DFT results

* Mg3Sb2As2P2 (space group P-42m), 2 + 2 superlattice: PET-OMAD-S (machine-learned potential) incompressibility 49 GPa
* ScTaO4 (space group Cmmm): MACE-MPA-0 (machine-learned potential) incompressibility 187 GPa
* SiGe (space group Pmma), 2 + 2 superlattice: PBE incompressibility 75 GPa
* tetragonal NbMo3 (space group P4/mmm, no. 123): PET-OMAD-S (machine-learned potential) incompressibility 230 GPa
* rutile (TiO2): PBE incompressibility 210 GPa; vs experimental value: bulk modulus 215 GPa (rutile)
* tetragonal VCrS4 (space group I-4, no. 82), (1+1) SL: MACE-MPA-0 (machine-learned potential) incompressibility 17 GPa
* monoclinic Al4P2AsSb (space group Cm, no. 8): GFN1-xTB (tight binding) incompressibility 70 GPa
* hexagonal FeNi2 (space group P-6m2, no. 187): EAM (force field) incompressibility 142 GPa